Computed values

Formula	Symmetry	Case	Functional	Remark	Result
Ba2Mg3HfZrCo2	Pm, No. 6	-	DFT (PBEsol)	doubtful: it includes the strain energy of another functional's geometry	formation energy 0.14 eV/atom
SnMoS4	C2/m, No. 12	-	PBE+D3(BJ)	-	formation energy -0.44 eV/atom
Ti2HfCN2	Imm2	-	SevenNet-0 (machine-learned potential)	-	lowest optical phonon at the zone centre (negative if imaginary) 127.1 cm⁻¹
WMoCuAl5	Cmmm, No. 65	neutral Mo-on-W antisite, +1.5% biaxial strain in the (110) plane of the ordered structure, 32-atom supercell, referenced to the pure elements	PET-OMat-S (machine-learned potential)	-	formation energy -0.47 eV
WMo3N4	P-3m1, No. 164	W-site Sb, on 1 of 4 sublattice sites	DFT (PBEsol)	-	density of states within about 0.4 eV of the Fermi level 0.382 states/eV per atom
Mg2Al3InS8	R-3m	-	DFT (PBE)	-	mean electron effective mass 0.35 m_e
Bi4Sb2Te9	-	neutral Bi-on-Sb antisite in a sheet, calculated in a cell of 30 atoms	hybrid DFT (HSE06)	-	ionization energy 5.59 eV
Ga4As3P	P-43m, No. 215	-	DFT (PBEsol)	-	density 5.045 g/cm³; mean distance to the nearest neighbour 2.404 Å; lattice constant a 5.604 Å; mean distance from P to its 4 nearest neighbours 2.381 Å; mean distance from As to its 4 nearest neighbours 2.442 Å